compound, symmetry, case, method, result
HfTi2O6, I41/amd, gap: G0W0, the Bethe-Salpeter equation (on r2SCAN's bands), Eb^BSE (lowest singlet exciton) 0.365 eV; first bright exciton energy above S1 69 meV; exciton singlet–triplet splitting 19.8 meV
pyrochlore Y2Ge2O7, Fd-3m, -, r²SCAN, enthalpy of formation -2.85 eV/atom